Computed values

Within DFT-PBEsol, BaY (P63/mmc) (remark: doubtful: two programs disagree under PBEsol) is found to have a resistivity ρ at 300 K of 77.7 μΩ-cm.
Au5SiSb (P4/mmm) was studied in DFT-r2SCAN, where its resistivity ρ at 300 K equals 26.1 μΩ-cm.
Within DFT-r2SCAN, Ru7Al (Fm-3m) is found to have a resistivity ρ at 300 K of 19.5 μΩ-cm.
Within DFT-r2SCAN, Ti3AgN (P63/mmc) is found to have a resistivity ρ at 300 K of 86.7 μΩ-cm.
CoAg3Zn4 (P4/mmm) was studied in DFT-PBEsol, where its resistivity ρ at 300 K equals 6.6 μΩ-cm.
Within DFT-PBEsol, Zn3Al (Pm-3m) is found to have a resistivity ρ at 300 K of 4.2 μΩ-cm.
Ta2NiAl3 (P63/mmc) (at 20 GPa) was studied in DFT-PBEsol, where its resistivity ρ at 300 K equals 11.8 μΩ-cm.
Within DFT-PBEsol, HfVGa (P4/nmm) (remark: doubtful) is found to have a resistivity ρ at 300 K of 34.1 μΩ-cm.